With r²SCAN with spin–orbit coupling, we obtain for BaYCuTe3 in Cmcm (remark: The undoped crystal's own electrons and holes change the coefficient by 10 μV/K or more up to 10¹⁸ per cm³ at 600 K and up to 10¹⁹ at 900 K, and the second set's often at heavier doping and lower temperature too. Those values hang on the gap, and on giving electrons and holes the same relaxation time. r2SCAN usually makes a gap too narrow. HSE06 gives these bands a gap of 0.90 eV) a undoped carriers of each sign (300 K) of 1e+14 per cm³, a undoped carriers of each sign (600 K) of 9.7e+16 per cm³ and a undoped carriers of each sign (900 K) of 1.3e+18 per cm³.